Simulation summary

We ran PBEsol ΔSCF on r2SCAN+rVV10 geometries on a C atom (bonded to 3 H and Al; one of 2 alike) of intact adsorbed AlMe2(OiPr) on Si(100)-(2×1) slab with one OH at the same end of every dimer in a row and one H at the opposite end (adsorbed at an areal density of 0.85/nm²) (remark: not checked against measurements) and found that its core-level C 1s binding-energy shift (relative to C bonded to 3 H and Al in gaseous AlMe2(OiPr)) is -2.41 eV.

We ran PBEsol ΔSCF on r2SCAN+rVV10 geometries on a C atom (in C5HF6O2, which has no bond to the surface; bonded to 3 F and C; one of 2 alike) of reacted hexafluoroacetylacetone (enol) (split into C5HF6O2 (with no bond to the surface) and H (on O)) on hydroxyl-terminated α-Al2O3(0001) at a bridging OH coverage of 15.3 nm⁻² (adsorbed at an areal density of 0.73/nm²) (remark: not checked against measurements; other products may be lower) and found that its core-level C 1s binding-energy shift (relative to C bonded to 3 F and C in gaseous Hhfac, 1.32, 1.34, 1.35 and 1.54 Å from its heavy neighbours) is -2.25 eV.

We ran HSE06 ΔSCF on r2SCAN+rVV10 geometries on a C atom (in C13H17HfO; bonded to H, 2 C and Hf; one of 8 alike) of the adsorbed product of the step O-H* + Hf(MeCp)2Me(OMe) → O-Hf(MeCp)2(OMe)* + CH4 on hydroxyl-covered monoclinic HfO2(-111) with OH densities of 2.3 nm⁻² (terminal) and 2.3 nm⁻² (bridging) (adsorbed at an areal density of 0.76/nm²) (remark: not checked against measurements; the product may have lower forms) and found that its core-level C 1s binding-energy shift (relative to C bonded to H, 2 C and Hf in gaseous Hf(MeCp)2Me(OMe), 1.42, 1.42 and 2.50 Å from its heavy neighbours) is -0.02 eV.

We ran PBEsol ΔSCF on r2SCAN+rVV10 geometries on a C atom (in a molecule with no bond to the surface; bonded to 3 H and Hf) of intact adsorbed Hf(MeCp)2Me(OMe) on a-SiO2 with OH coverage of 4.1 nm⁻² (adsorbed at an areal density of 0.69/nm²) (remark: not checked against measurements; one small patch, and a learned potential made the glass; the surface is metastable, as it has a lower form) and found that its core-level C 1s binding-energy shift (relative to C bonded to 3 H and Hf in gaseous Hf(MeCp)2Me(OMe)) is 0.34 eV.

When a C atom (bonded to 2 C and O, and to N of the surface) of intact adsorbed acetylacetone (enol) on bare β-Si3N4 (0001) surface (adsorbed at an areal density of 0.67/nm²) is calculated with PBEsol ΔSCF on r2SCAN+rVV10 geometries (remark: not checked against measurements; the surface is metastable, as it has a lower form; at best metastable, as a reacted form is lower), the core-level C 1s binding-energy shift (relative to C bonded to O and 2 C in gaseous Hacac, 1.31, 1.38 and 1.49 Å from its heavy neighbours) is 0.96 eV.

We ran PBEsol ΔSCF on r2SCAN+rVV10 geometries on a C atom (bonded to 4 C) of intact adsorbed tBuCOOH on (110) surface of molybdenum with a 2×1 superstructure of oxygen in threefold hollows at half-monolayer coverage (adsorbed at an areal density of 0.89/nm²) (remark: not checked against measurements; the hole is probably overscreened in this small cell) and found that its core-level C 1s binding-energy shift (relative to C bonded to 4 C in gaseous tBuCOOH, after adding the adsorbate-free surface's work function) is -0.36 eV.

When a C atom (bonded to H and 2 C, and to Ru of the surface; one of 2 alike) of intact adsorbed Mo(C6H6)2 on adsorbate-free Ru(0001) (adsorbed at an areal density of 0.99/nm²) is calculated with PBEsol ΔSCF on r2SCAN+rVV10 geometries (remark: not checked against measurements; partly dissociated, with a bond stretched by over 18%; at best metastable, as a reacted form is lower), the core-level C 1s binding-energy shift (relative to C bonded to H, 2 C and Mo in gaseous Mo(C6H6)2, after adding the adsorbate-free surface's work function) is -0.40 eV.

When a C atom (in C8H12Pt; bonded to 3 H and Pt) of reacted Pt(MeCp)Me3 (split into C8H12Pt (on Al and Ru), CH3 (on Al and Ru) and H (on Ru)) on bare (110) face of RuAl (adsorbed at an areal density of 1.00/nm²) is calculated with r2SCAN ΔSCF on r2SCAN+rVV10 geometries (remark: not checked against measurements; other products may be lower), the core-level C 1s binding-energy shift (relative to C bonded to 3 H and Pt in gaseous Pt(MeCp)Me3, after adding the adsorbate-free surface's work function) is -1.20 eV, the initial-state part of the C 1s shift (relative to C bonded to 3 H and Pt in gaseous Pt(MeCp)Me3, after adding the adsorbate-free surface's work function) is 0.78 eV and the final-state (screening) part of the C 1s shift (relative to C bonded to 3 H and Pt in gaseous Pt(MeCp)Me3, after adding the adsorbate-free surface's work function) is -1.98 eV.

When a C atom (bonded to 3 H and C; one of 3 alike) of intact adsorbed GaEt3 on (111)-oriented TiN with O on every N site of the next growth layer and H attached to one of every three such O atoms (adsorbed at an areal density of 1.08/nm²) is calculated with PBEsol ΔSCF on r2SCAN+rVV10 geometries (remark: not checked against measurements; an idealized termination; the hole is probably overscreened in this small cell), the core-level C 1s binding-energy shift (relative to C bonded to 3 H and C in gaseous GaEt3, after adding the adsorbate-free surface's work function) is -1.82 eV.

When a C atom (in C5H5; bonded to H and 2 C, and to 2 W of the surface) of the adsorbed product of the step RuCp2 → Ru(C5H5)* + C5H5* on bare W(110) (coverage 0.88 per nm²) is calculated with RPBE ΔSCF on r2SCAN+rVV10 geometries (remark: not checked against measurements; the product may have lower forms), the core-level C 1s binding-energy shift (relative to C bonded to H, 2 C and Ru in gaseous RuCp2, after adding the adsorbate-free surface's work function) is -1.04 eV.

When a C atom (in CO; bonded to O, and to Ni of the surface) of reacted Mo(CO)6 (split into C5MoO5 (on Ni and Si) and CO (on Ni)) on bare, unpassivated NiSi(010) (space group No. 62, Pnma setting, b shortest) (adsorbed at an areal density of 0.89/nm²) is calculated with PBEsol ΔSCF on r2SCAN+rVV10 geometries (remark: not checked against measurements; the thin slab distorts; the surface is metastable, as it has a lower form; other products may be lower), the core-level C 1s binding-energy shift (relative to C bonded to O and Mo in gaseous hexacarbonylmolybdenum, after adding the adsorbate-free surface's work function) is -2.34 eV.

When a C atom (bonded to 1 H at 1.09 Å and 3 Si at 1.99 to 2.01 Å; 0.5 Å into the amorphous SiO2 from the interface at the Si face (0001) of 4H-SiC) in a stack of SiO2 on the {0001} faces of 4H-SiC is calculated with r2SCAN ΔSCF on HSE06 geometries (remark: atoms' shifts narrowly missed their lab check; one small model of the interface; includes this model's interface dipole), the core-level C 1s binding-energy shift (relative to the mean line inside the 4H-SiC) is 0.44 eV.